Simulation summary

Within rev-vdW-DF2, an ordered monolayer of the carboxylic acid C7H5F9O2 (R-COOH → RCOO* + ½ H2, R = 1H,1H,2H,2H-perfluorohexyl) on uncoated RuAl(110) substrate (remark: not checked against measurements; r2SCAN+rVV10's magnetism here may be an artefact; a small difference, which magnifies errors) is found to have a reaction energy ΔEr per molecule inserted into the monolayer (from 2.28 to 2.66 molecules/nm², negative if downhill) of -1.0 eV and a reaction energy ΔEr per molecule inserted into the monolayer (from 2.66 to 3.19 molecules/nm², negative if downhill) of -2.2 eV. Within r2SCAN+rVV10 on rev-vdW-DF2 geometries, an ordered monolayer of the alcohol C12H26O (R-OH → RO* + ½ H2, R = dodecyl) on Rh(111) (clean surface) (remark: not checked against measurements; a small difference, which magnifies errors) is found to have a reaction energy ΔEr per molecule inserted into the monolayer (from 4.02 to 4.60 molecules/nm², negative if downhill) of -1.3 eV and a reaction energy ΔEr per molecule inserted into the monolayer (from 4.60 to 5.36 molecules/nm², negative if downhill) of 0.0 eV. An ordered monolayer of the phosphonic acid C12H24F3O3P (R-PO(OH)2 → RPO3H* + ½ H2, R = 12,12,12-trifluorododecyl) on Pt(111) (clean surface) was studied in BEEF-vdW on rev-vdW-DF2 geometries (remark: not checked against measurements; a small difference, which magnifies errors; at one density or more, includes a rearrangement of the surface), where its reaction energy ΔEr per molecule inserted into the monolayer (from 4.28 to 5.00 molecules/nm², negative if downhill) equals 1.2 eV. Within optB88-vdW on rev-vdW-DF2 geometries, an ordered monolayer of the alcohol C8H18O (R-OH → RO* + H*, R = octyl, H* on a surface anion) on (1̄11) face of bare monoclinic ZrO₂ (remark: not checked against measurements; a small difference, which magnifies errors; at one density or more, protons moved, so the layer isn't quite the equation's product) is found to have a reaction energy ΔEr per molecule inserted into the monolayer (from 2.25 to 4.51 molecules/nm², negative if downhill) of -1.9 eV. Within rev-vdW-DF2, an ordered monolayer of the amine C4H11N (R-NH2 → RNH2*, R = butyl) on bare tetragonal SrTiO3(001), SrO-ended (remark: not checked against measurements; a small difference, which magnifies errors) is found to have a reaction energy ΔEr per molecule inserted into the monolayer (from 3.30 to 4.95 molecules/nm², negative if downhill) of -1.0 eV. Within BEEF-vdW on rev-vdW-DF2 geometries, an ordered monolayer of the phosphonic acid C10H6F17O3P (R-PO(OH)2 → RPO3H* + H*, R = 1H,1H,2H,2H-perfluorodecyl, H* on a surface anion) on bare wurtzite ZnO(10-10) (remark: not checked against measurements; a small difference, which magnifies errors) is found to have a reaction energy ΔEr per molecule inserted into the monolayer (from 1.99 to 2.39 molecules/nm², negative if downhill) of -4.3 eV and a reaction energy ΔEr per molecule inserted into the monolayer (from 2.39 to 2.98 molecules/nm², negative if downhill) of -4.1 eV. An ordered monolayer of the phosphonic acid C18H39O3P (R-PO(OH)2 → RPO3H* + H*, R = octadecyl, H* on a surface anion) on pristine (110) surface of rutile TiO₂ was studied in optB88-vdW on rev-vdW-DF2 geometries (remark: not checked against measurements; sensitive to the slab's thickness; a small difference, which magnifies errors; at one density or more, not every molecule is bonded to the surface; at one density or more, protons moved, so the layer isn't quite the equation's product), where its reaction energy ΔEr per molecule inserted into the monolayer (from 3.49 to 5.23 molecules/nm², negative if downhill) equals -3.0 eV. An ordered monolayer of the phosphonic acid C7H9O3P (R-PO(OH)2 → RPO3H* + ½ H2, R = benzyl) on Ni(111) (clean surface) was studied in r2SCAN+rVV10 on rev-vdW-DF2 geometries (remark: not checked against measurements; a small difference, which magnifies errors), where its reaction energy ΔEr per molecule inserted into the monolayer (from 3.21 to 3.85 molecules/nm², negative if downhill) equals -2.6 eV and its reaction energy ΔEr per molecule inserted into the monolayer (from 3.85 to 4.81 molecules/nm², negative if downhill) equals -1.3 eV. An ordered monolayer of the phosphonic acid C11H26NO3P (R-PO(OH)2 → RPO3H* + ½ H2, R = 11-aminoundecyl) on bare Cu(100) was studied in optB88-vdW on rev-vdW-DF2 geometries (remark: not checked against measurements; a small difference, which magnifies errors), where its reaction energy ΔEr per molecule inserted into the monolayer (from 3.94 to 4.51 molecules/nm², negative if downhill) equals -4.2 eV. An ordered monolayer of the phosphonic acid C6H7O3P (R-PO(OH)2 → RPO3* + H2, R = phenyl) on Al(111) (clean surface) was studied in rev-vdW-DF2 (remark: not checked against measurements; a thicker slab binds a little more weakly; a small difference, which magnifies errors), where its reaction energy ΔEr per molecule inserted into the monolayer (from 3.63 to 4.15 molecules/nm², negative if downhill) equals -3.7 eV. An ordered monolayer of the phosphonic acid C7H9O3P (R-PO(OH)2 → RPO3H* + H*, R = benzyl, H* on a surface anion) on uncoated AlN(101̄0) substrate was studied in r2SCAN+rVV10 on rev-vdW-DF2 geometries (remark: not checked against measurements; a small difference, which magnifies errors; at one density or more, protons moved, so the layer isn't quite the equation's product; at one density or more, the molecules pull a cation off the surface, and may etch it), where its reaction energy ΔEr per molecule inserted into the monolayer (from 3.24 to 4.32 molecules/nm², negative if downhill) equals -3.2 eV. An ordered monolayer of the alcohol C4H10O (R-OH → RO* + H*, R = butyl, H* on a surface anion) on pristine (110) surface of rutile GeO₂ was studied in rev-vdW-DF2 (remark: not checked against measurements; sensitive to the slab's thickness; a small difference, which magnifies errors; at one density or more, protons moved, so the layer isn't quite the equation's product), where its reaction energy ΔEr per molecule inserted into the monolayer (from 2.80 to 3.74 molecules/nm², negative if downhill) equals -1.5 eV and its reaction energy ΔEr per molecule inserted into the monolayer (from 3.74 to 4.20 molecules/nm², negative if downhill) equals -0.6 eV. An ordered monolayer of the alkyne C12H5F17 (Si-H* + R-C≡CH → Si-CH=CHR*, R = 1H,1H,2H,2H-perfluorodecyl) on Si(110) with every atop Si site capped by one H atom was studied in BEEF-vdW on rev-vdW-DF2 geometries (remark: not checked against measurements; a small difference, which magnifies errors), where its reaction energy ΔEr per molecule inserted into the monolayer (from 2.39 to 3.19 molecules/nm², negative if downhill) equals -2.6 eV. An ordered monolayer of the carboxylic acid C5H10O2 (R-COOH → RCOO* + ½ H2, R = butyl) on bare tetragonal W2N(001), of the β-Mo2N type was studied in rev-vdW-DF2 (remark: not checked against measurements; the uncoated surface has a lower, rebuilt form; a small difference, which magnifies errors), where its reaction energy ΔEr per molecule inserted into the monolayer (from 3.64 to 5.46 molecules/nm², negative if downhill) equals -3.1 eV. Within optB88-vdW on rev-vdW-DF2 geometries, an ordered monolayer of the silanetriol C12H12O3Si (O-H* + R-Si(OH)3 → O-Si(OH)2R* + H2O, R = biphenyl-4-yl) on 4H-SiC(0001), with one OH on each top Si atom (remark: not checked against measurements; on the hexagonally stacked one of this polytype's two terraces; the silanes aren't cross-linked; a small difference, which magnifies errors; at one density or more, a packing that reacted further is lower, so the layer may not last) is found to have a reaction energy ΔEr per molecule inserted into the monolayer (from 4.07 to 4.88 molecules/nm², negative if downhill) of 4.5 eV. An ordered monolayer of the amine C18H39N (R-NH2 → RNH2*, R = octadecyl) on uncoated NiAl(110) substrate was studied in r2SCAN+rVV10 on rev-vdW-DF2 geometries (remark: not checked against measurements; a small difference, which magnifies errors), where its reaction energy ΔEr per molecule inserted into the monolayer (from 3.46 to 4.33 molecules/nm², negative if downhill) equals -2.2 eV.